First-principles data

Crystal	Symmetry	Case	Method	Remark	Result
Al	No. 225	Mn-F pair (Mn on Al's site and F off-centre on a vacant Al site), cell with 108 lattice sites, actual separation 4.26 Å, nominal site separation 2.82 Å, no bridging host atom, F 3-fold coordinated to Al	PBEsol on rescaled r²SCAN geometries	the same calculation in r2SCAN missed its lab check on indium's pairs in Cu and Ag; may include binding to the vacancy beside F; may not be converged with the k-mesh	pair binding energy (positive when binding is favorable) -0.123 eV
gas-phase dissociative ionization e⁻ + CoCp(NH3) → CoCp + NH3⁺ + 2 e⁻	-	-	CCSD(T)//ωB97X-D3(BJ)	not checked against measurements; some of this molecule's thresholds have a large triples correction	thermodynamic threshold (T = 0 K) 11.55 eV
HF2⁻ attack on a NbO(OH)2-ONbO(OH)2 cluster representing Nb2O5 with Nb–O bond rupture in aqueous medium	-	3 additional explicit waters, etchant concentration 1 mol/L, via initial coordination of the entering group to the metal	r²SCAN-D4/SMD//B3LYP-D4	this method missed its lab check; includes the metal's uptake of water; the metal may hold too few waters; forms with a further bridge, which can be much lower, were left out	free energy of the pre-reaction complex with respect to the isolated reactants at 25 °C -32.7 kJ mol⁻¹; Gibbs energy at 25 °C of the second transition state, where the niobium–fluorine bond forms, referenced to infinitely separated reactants -54.2 kJ mol⁻¹; Gibbs free energy of the second intermediate (bond intact, new non-water ligand on the metal) relative to the separated reactants at 25 °C -107.2 kJ mol⁻¹; product-complex free energy at 25 °C, referenced to the free reactants -80.9 kJ mol⁻¹
amorphous In-Ga-Zn-O (In:Ga:Zn = 2:1:2)	-	Zn atom (bonded to 4 O; 2.61 Å from the defect) at an O vacancy (charge 0; the missing O was bonded to 1 In, 1 Ga and 1 Zn; nearest metals Ga at 1.7 Å, Zn at 1.8 Å, Zn at 2.6 Å, In at 2.9 Å and Ga at 3.7 Å)	LAK on r²SCAN geometries	such values missed their lab check; a learned potential made the glass	zinc-67 quadrupolar coupling C_Q 21.7 MHz